Formula  Symmetry  System  Theory  E(ε) − E(0) [meV/atom]  Mean in-plane stress σ∥ (positive = tensile) [GPa]
BaSrAgBi  F4̄3m, #216  +4.5% biaxial strain in the (111) plane  GGA-PBEsol  24.34  2.445